Calculated properties

Within r2SCAN+D3(BJ), alpha-nitrogen (Pa-3) (at 1 GPa) (remark: doubtful: the pseudopotential, basis or grid may have caused an error) is found to have a volume of 17 Å³ per atom.

La<sub>3</sub>FeAl<sub>2</sub>O<sub>9</sub> (Cmmm) was studied in DFT-r2SCAN, where its largest on-site spin moment equals 4.125 Bohr magnetons.